According to r2SCAN + SOC, tetragonal YCu2ScO2Se2 [P4mm] (remark: The undoped crystal's own electrons and holes change the coefficient by 10 μV/K or more up to 10¹⁸ per cm³ at 900 K, and the second set's often at heavier doping and lower temperature too. Those values hang on the gap, and on giving electrons and holes the same relaxation time. r2SCAN usually makes a gap too narrow. HSE06 gives these bands a gap of 2.10 eV) has an intrinsic S at 600 K of 110 uV/K.
According to r2SCAN + SOC, tetragonal Zr2MnAg [P4/mmm] has a Zr orbital magnetic moment (spin quantization axis along c) of -0.021 μ_B, a Mn orbital magnetic moment (spin quantization axis along c) of -0.003 μ_B, a local orbital moment on Zr for spin quantisation along the a axis of -0.012 μ_B and a local orbital moment on Mn for spin quantisation along the a axis of 0.000 μ_B.
According to r2SCAN+rVV10 with HSE06 band edges, TlBiS2(10-14) on TiPtGe(110) (remark: this method missed its lab check) has a conduction band discontinuity ΔEc (positive if higher in the film) of -0.97 eV.
At the r2SCAN with HSE06 band edges level, a tin vacancy defect in triclinic Sr4Hf3SnO12 [P-1] shows an E(+4/+3) - E_VBM of 1.29 eV and an E_CBM - E(+4/+3) of 4.63 eV.
At the HSE06 + SOC level, p-type transport in cubic CdPd3O4 [Pm-3n] shows an absolute Seebeck coefficient S(T = 300 K) at doping level N = 1e+18 cm⁻³ of 526 uV/K, an absolute Seebeck coefficient S(T = 300 K) at doping level N = 1e+19 cm⁻³ of 348 uV/K, an absolute Seebeck coefficient S(T = 300 K) at doping level N = 1e+20 cm⁻³ of 191 uV/K and an absolute Seebeck coefficient S(T = 300 K) at doping level N = 1e+21 cm⁻³ of 111 uV/K.
According to r2SCAN+rVV10, Rb8I3Br4 [C2/m] has a distance between the nearest rubidium and bromine atoms of 3.45 angstrom and a distance between the nearest rubidium and iodine atoms of 3.54 angstrom.
According to r2SCAN meta-GGA, tetragonal CoPdP [P4/nmm] has a lowest volume plasmon energy Ep of 20.15 eV and a width of the energy range where the principal components of Re ε differ in sign of 0.00 eV.
At the r2SCAN + SOC level, hexagonal LaNiPt [P-6m2] shows a magnetocrystalline anisotropy coefficient of -2.40 MJ/m³ and an E_MCA of -0.95 meV per magnetic atom.
At the r2SCAN with HSE06 band edges level, interstitial B in BiB3O6 [Pca21] (remark: further charges may be stable) shows a number of unpaired electrons per defect of charge 0 of 1 and a number of unpaired electrons per defect of charge -1 of 0.00.
At the r2SCAN + SOC level, orthorhombic RuOF2 [Pca21] shows a Ru orbital magnetic moment (spin quantization axis along c) of 0.023 μ_B and a local orbital moment on Ru for spin quantisation along the a axis of 0.028 μ_B.
At the r2SCAN+rVV10 with HSE06 band edges level, ZnSb(010) on CuGaSe2(101) (remark: this method missed its lab check) shows a conduction band discontinuity ΔEc (positive if higher in the film) of -0.28 eV.
At the HSE06 hybrid DFT level, RbCeCr2O8 [C2/m] shows a calculated energy band gap of 1.8 eV.
At the r2SCAN with HSE06 band edges level, iron replacing hafnium in monoclinic Sr2Hf3O8 [C2/m] (4h site at (0, 0.26, 0.5), under the most favorable growth conditions for the defect) shows a formation energy (charge -4, Fermi level at VBM) of 19.18 eV.
At the r2SCAN meta-GGA level, cubic Ge3N4 [I-43d] (T/K = 600) shows a percent 4-phonon contribution to τ⁻¹ of heat-carrying phonons of 7 and a 100 × κC/(κP + κC) of 2.
At the r2SCAN meta-GGA level, Pd3Pt2In4 [C2/m] shows a principal component of the electric field gradient at the platinum site of 12.1 ×10²¹ V/m² and a platinum electric field gradient (EFG) asymmetry parameter of 0.10.
According to r2SCAN + SOC, tetragonal FeRhSe2 [P-4m2] has a local orbital moment on Fe for spin quantisation along the a axis of 0.065 μ_B and a Fe orbital magnetic moment (spin quantization axis along c) of 0.031 μ_B.
At the r2SCAN + SOC level, monoclinic LiSrMnCl6 [C2] shows a m_orb(Mn) for M ∥ [4 0 −3] of -0.008 μ_B and a m_orb(Mn) for M ∥ b of 0.004 μ_B.
According to r2SCAN meta-GGA, iridium-193 Mössbauer spectra of trigonal BiScIrO6 [P-31c] has a Mössbauer quadrupole splitting of iridium of 0.48 mm/s, a principal component of the electric field gradient at the iridium site of 3.05 ×10²¹ V/m² and an iridium electric field gradient (EFG) asymmetry parameter of 0.33.
At the HSE06 + SOC level, trigonal ZrSeS [P3m1] shows a Seebeck coefficient along a at zero doping and T = 600 K of -26 uV/K.
At the r2SCAN meta-GGA level, chalcopyrite ZnSiAs2 [I-42d] shows a polaron mass for holes of 0.30 m₀.
According to r2SCAN meta-GGA, Vac_O-mediated F_O diffusion in θ-Al2O3 (1+ charge state) (remark: only the highest hops were relaxed with spin polarisation) has a migration energy along at least the [0 1 0] direction of 3.53 eV and a highest TS energy among impurity hops of 3.25 eV.
At the r2SCAN meta-GGA level, tetragonal Rb2BaOs2O7 [I4/mmm] shows a principal component of the electric field gradient at the osmium site of -17.8 ×10²¹ V/m², an osmium electric field gradient (EFG) asymmetry parameter of 0.00, a magnitude of CQ(Os) of 370 MHz and an Os NQR frequency ν_NQR (highest line) of 185 MHz.
According to r2SCAN meta-GGA, orthorhombic Bi2Al4O9 [Pbam] has a polaron mass for holes of 6.0 m₀.
At the r2SCAN meta-GGA level, monoclinic VCo2Pt8 [C2/m] shows a magnitude of CQ(Co) of 18.7 MHz and a Co NQR frequency ν_NQR (highest line) of 3.87 MHz.
At the r2SCAN with HSE06 band edges level, magnesium replacing scandium in tetragonal Sc2TeO6 [P42/mnm] (optimal growth conditions for forming the defect) (remark: further charges may be stable) shows a formation energy with the Fermi level at midgap of 0.23 eV.
At the r2SCAN+rVV10 level, gold-197 Mössbauer spectra of orthorhombic Ca6AuBi5 [Cmmm] shows a Mössbauer quadrupole splitting of gold of 0.46 mm/s, a principal component of the electric field gradient at the gold site of 3.92 ×10²¹ V/m² and a gold electric field gradient (EFG) asymmetry parameter of 0.84.
At the r2SCAN meta-GGA level, rhombohedral CaMg2Au2Zn2 [R-3m] shows a principal component of the electric field gradient at the gold site of 21.2 ×10²¹ V/m², a gold electric field gradient (EFG) asymmetry parameter of 0.00, a magnitude of CQ(Au) of 280 MHz and an Au NQR frequency ν_NQR (highest line) of 140 MHz.
According to r2SCAN + SOC, orthorhombic SrMnF4 [Cmc21] has a Mn orbital moment for magnetization along [1 −0.30 0] of 0.002 μ_B and a Mn orbital magnetic moment (spin quantization axis along c) of 0.002 μ_B.
According to r2SCAN meta-GGA, 4H-SiC covered by amorphous Ti0.9Y0.1O1.95 (remark: a learned potential made the glass) has a gate dielectric density of 3.487 g cm⁻³ and an optical dielectric constant of the insulator of 4.427.
According to r2SCAN meta-GGA, orthorhombic CoNiZn4 [Cmmm] has a bulk modulus B of 94.2 GPa.
At the r2SCAN meta-GGA level, monoclinic Cu2ZnGeTe2S2 [C2] shows a √⟨u²⟩ per Cartesian component for Cu at 298 K of 0.123 angstrom, a √⟨u²⟩ per Cartesian component for Zn at 298 K of 0.112 angstrom, a √⟨u²⟩ per Cartesian component for Ge at 298 K of 0.091 angstrom, a √⟨u²⟩ per Cartesian component for Te at 298 K of 0.095 angstrom and a √⟨u²⟩ per Cartesian component for S at 298 K of 0.095 angstrom.
At the r2SCAN meta-GGA level, tetragonal Ba2Ag4InGa3 [P-4m2] shows a bulk-to-shear modulus ratio of 4.84.